First-principles data

compound & symmetry & theory & result \\
\hline
PdPtCuAu & P4mm, tetragonal & r2SCAN meta-GGA & per-atom electron population of the occupied Pd(4d) states 9.3; centroid of the occupied Pd 4d PDOS (EF = 0) -2.37 eV; per-atom electron population of the occupied Pt(5d) states 9.1; centroid of the occupied Pt 5d PDOS (EF = 0) -2.90 eV; per-atom electron population of the occupied Cu(3d) states 9.8; centroid of the occupied Cu 3d PDOS (EF = 0) -2.31 eV \\
La₄O₃N & Pm-3m, cubic & r2SCAN meta-GGA & per-atom electron population of the occupied N(2p) states 3.9; centroid of the occupied N 2p PDOS (EF = 0) -3.03 eV \\
La₂Cu₃Au₂ & C2/m, monoclinic & r2SCAN meta-GGA & per-atom electron population of the occupied La(5d) states 2.2; centroid of the occupied La 5d PDOS (EF = 0) -2.58 eV; per-atom electron population of the occupied La(4f) states 0.2; centroid of the occupied La 4f PDOS (EF = 0) -2.34 eV; per-atom electron population of the occupied Cu(3d) states 9.7; centroid of the occupied Cu 3d PDOS (EF = 0) -3.00 eV \\
Ca₃Au₃In & C2/m, monoclinic & r2SCAN meta-GGA & per-atom electron population of the occupied Au(5d) states 9.8; centroid of the occupied Au 5d PDOS (EF = 0) -4.78 eV; per-atom electron population of the occupied In(5s) states 1.6; centroid of the occupied In 5s PDOS (EF = 0) -5.46 eV; per-atom electron population of the occupied In(5p) states 2.7; centroid of the occupied In 5p PDOS (EF = 0) -2.59 eV \\
ZnNiPtO₄ & Imma, orthorhombic & r2SCAN+U & per-atom electron population of the occupied Zn(3d) states 9.9; mean energy of the filled zinc 3d states measured from the valence band edge -5.74 eV; per-atom electron population of the occupied Ni(3d) states 8.2; mean energy of the filled nickel 3d states measured from the valence band edge -3.02 eV; per-atom electron population of the occupied Pt(5d) states 7.6; mean energy of the filled platinum 5d states measured from the valence band edge -4.31 eV \\
AgZn2In2 & P4/mbm & r2SCAN meta-GGA & per-atom electron population of the occupied In(5p) states 2.4; centroid of the occupied In 5p PDOS (EF = 0) -3.57 eV \\
Sr₃NF₃ & Pm-3m, cubic & r2SCAN meta-GGA & per-atom electron population of the occupied N(2p) states 4.9; mean energy of the filled nitrogen 2p states measured from the valence band edge -1.10 eV; per-atom electron population of the occupied F(2p) states 5.8; mean energy of the filled fluorine 2p states measured from the valence band edge -6.20 eV \\
Sc₂Ir₃Ga₉ & Cmcm, orthorhombic & r2SCAN meta-GGA & per-atom electron population of the occupied Sc(3d) states 1.9; centroid of the occupied Sc 3d PDOS (EF = 0) -2.09 eV; per-atom electron population of the occupied Ir(5d) states 8.1; centroid of the occupied Ir 5d PDOS (EF = 0) -3.15 eV; per-atom electron population of the occupied Ga(4s) states 1.0; centroid of the occupied Ga 4s PDOS (EF = 0) -7.01 eV \\